Formula & System & Functional & Remark & Result \\
\hline
thermal ALD of RhAl on Al/Rh-terminated RhAl(110) from Rh(Me-amd)(CO)2, then AlCl3, then H2 & doses: 10 Pa for 2 s then 100 Pa for 10 s then 100 Pa for 10 s, with 5 s purges, Me-amd: N,N'-dimethylacetamidinate & a mean-field microkinetic model on r2SCAN+rVV10//rev-vdW-DF2 (worse than guessing on published processes) & this model missed its lab check; growth from the precursor alone may be false; the precursor already loosens a ligand as it lands; the model has no sink for the precursor's carbon, so any that stays limits growth; unlimited, CVD-like growth from an endless supply of gas, off the film's composition, with solid C favoured & net Al growth per cycle (100 °C) 0.00 atoms/nm²; net Rh growth per cycle (100 °C) 1.2 atoms/nm²; net Al growth per cycle (200 °C) 0.077 atoms/nm²; net Rh growth per cycle (200 °C) 360 atoms/nm²; net Al growth per cycle (300 °C) 1.1 atoms/nm²; net Rh growth per cycle (300 °C) 38000 atoms/nm² \\
thermal ALD of CuAl2 on Al-terminated θ-CuAl2(001) from Cu(dmap)2, then Al(CH3CH(CH2)CH3)3 & doses: 10 Pa for 2 s then 100 Pa for 10 s, with 5 s purges, dmap: 1-dimethylamino-2-propoxide & a mean-field microkinetic model on r2SCAN+rVV10//rev-vdW-DF2 (worse than guessing on published processes) & this model missed its lab check; the precursor already loosens a ligand as it lands; the model has no sink for the precursor's carbon, so any that stays limits growth; saturation is unsure, as dense layers rebuild the surface; no growth of CuAl2, with solid Al2O3 favoured; that may be false, as this functional puts deposition too far uphill; the co-reactant alone keeps depositing its own metal & net Al growth per cycle (400 °C) 0.00 atoms/nm²; net Cu growth per cycle (400 °C) 0.00 atoms/nm² \\
thermal ALD of RuAl on Al-terminated RuAl(100) from Ru(EtCp)2, then AlH(CH3)2 & doses: 10 Pa for 2 s then 100 Pa for 10 s, with 5 s purges & a mean-field microkinetic model on r2SCAN+rVV10//rev-vdW-DF2 (worse than guessing on published processes) & this model missed its lab check; depends on steps whose barriers are unknown; the model has no sink for the precursor's carbon, so any that stays limits growth; the cycles deposit an excess of the co-reactant's metal; the co-reactant alone keeps depositing its own metal & net Al growth per cycle (400 °C) 140 atoms/nm²; net Ru growth per cycle (400 °C) 0.00 atoms/nm² \\
CoAl growth by thermal ALD from Co(C5H5)(CO)2 and then Al(CH$_{3}$)$_{3}$ on CoAl(110) with Al/Co termination & doses: 10 Pa for 2 s then 100 Pa for 10 s, with 5 s purges & a mean-field microkinetic model on RPBE//rev-vdW-DF2 (worse than guessing on published processes) & this model missed its lab check; the model has no sink for the precursor's carbon, so any that stays limits growth; no growth of CoAl, with solid C favoured; that may be false, as this functional puts deposition too far uphill & net Al growth per cycle (100 °C) 0.00 atoms/nm²; net Co growth per cycle (100 °C) 0.00 atoms/nm²; net Al growth per cycle (200 °C) 0.00 atoms/nm²; net Co growth per cycle (200 °C) 0.00 atoms/nm²; net Al growth per cycle (300 °C) 0.00 atoms/nm²; net Co growth per cycle (300 °C) 0.00 atoms/nm² \\
thermal ALD of Al3Ti on Al-terminated Al3Ti(110) from Ti(CH3)2Cp2, then AlCl3, then H2 & doses: 10 Pa for 2 s then 100 Pa for 10 s then 100 Pa for 10 s, with 5 s purges & a mean-field microkinetic model on r2SCAN+rVV10//rev-vdW-DF2 (worse than guessing on published processes) & this model missed its lab check; the model has no sink for the precursor's carbon, so any that stays limits growth; saturation is unsure, as dense layers rebuild the surface; no growth of Al3Ti, with solid TiC favoured; that may be false, as this functional puts deposition too far uphill; not yet steady & net Al growth per cycle (300 °C) -0.0067 atoms/nm²; net Ti growth per cycle (300 °C) 0.00 atoms/nm² \\
thermal ALD of NiAl on Al/Ni-terminated NiAl(110) from NiCl2, then Al(CH3CH(CH2)CH3)3 & doses: 10 Pa for 2 s then 100 Pa for 10 s, with 5 s purges & a mean-field microkinetic model on RPBE//rev-vdW-DF2 (worse than guessing on published processes) & this model missed its lab check; growth from the precursor alone may be false; no growth of NiAl; that may be false, as this functional puts deposition too far uphill & net Al growth per cycle (100 °C) 0.00 atoms/nm²; net Ni growth per cycle (100 °C) 0.00 atoms/nm²; net Al growth per cycle (400 °C) 0.00 atoms/nm²; net Ni growth per cycle (400 °C) 0.00 atoms/nm² \\
thermal ALD of Al3Ta on Al-terminated Al3Ta(110) from Ta((CH3)3CN)(N(CH3)2)3, then AlI3, then H2 & doses: 10 Pa for 2 s then 100 Pa for 10 s then 100 Pa for 10 s, with 5 s purges & a mean-field microkinetic model on rev-vdW-DF2 (worse than guessing on published processes) & this model missed its lab check; growth from the precursor alone may be false; the model has no sink for the precursor's carbon, so any that stays limits growth; some by-products' volatility is assumed; saturation is unsure, as dense layers rebuild the surface; no growth of Al3Ta, with solid TaC favoured; that may be false, as this functional puts deposition too far uphill; not yet steady & net Al growth per cycle (200 °C) -0.0069 atoms/nm²; net Ta growth per cycle (200 °C) 0.00 atoms/nm²; net Al growth per cycle (300 °C) 0.00 atoms/nm²; net Ta growth per cycle (300 °C) 0.057 atoms/nm² \\
ScCl$_{3}$/purge/AlH$_{3}$(N(CH$_{3}$)$_{3}$)/purge sequence for thermal Al$_{3}$Sc ALD on Al/Sc-terminated Al$_{3}$Sc(111) & doses: 10 Pa for 2 s then 100 Pa for 10 s, with 5 s purges & a mean-field microkinetic model on r2SCAN+rVV10//rev-vdW-DF2 (worse than guessing on published processes) & this model missed its lab check; some by-products' volatility is assumed; saturation is unsure, as dense layers rebuild the surface; the cycles deposit an excess of the co-reactant's metal; the co-reactant alone keeps depositing its own metal & net Al growth per cycle (100 °C) 64000 atoms/nm²; net Sc growth per cycle (100 °C) 0.00 atoms/nm²; net Al growth per cycle (200 °C) 4.2e+06 atoms/nm²; net Sc growth per cycle (200 °C) 0.00 atoms/nm²; net Al growth per cycle (300 °C) 1.2e+07 atoms/nm²; net Sc growth per cycle (300 °C) 0.011 atoms/nm² \\
thermal atomic layer deposition of TiAl on the Al-terminated (110) surface of γ-TiAl with a TiF$_{4}$/AlI$_{3}$/H$_{2}$ pulse sequence & doses: 10 Pa for 2 s then 100 Pa for 10 s then 100 Pa for 10 s, with 5 s purges & a mean-field microkinetic model on RPBE//rev-vdW-DF2 (worse than guessing on published processes) & this model missed its lab check; saturation is unsure, as dense layers rebuild the surface; etching; that may be false, as this functional puts deposition too far uphill & net Al growth per cycle (200 °C) -0.17 atoms/nm²; net Ti growth per cycle (200 °C) -0.17 atoms/nm² \\
thermal ALD of IrAl on Al/Ir-terminated IrAl(110) from Ir(acac)(CO)2, then Al(CH3)3 & doses: 10 Pa for 2 s then 100 Pa for 10 s, with 5 s purges, acac: acetylacetonate & a mean-field microkinetic model on optB88-vdW//rev-vdW-DF2 (worse than guessing on published processes) & this model missed its lab check; growth from the precursor alone may be false; the model has no sink for the precursor's carbon, so any that stays limits growth; no growth of IrAl, with solid C favoured; that may be false, as this functional puts deposition too far uphill; not yet steady & net Al growth per cycle (100 °C) 0.00 atoms/nm²; net Ir growth per cycle (100 °C) 0.0096 atoms/nm² \\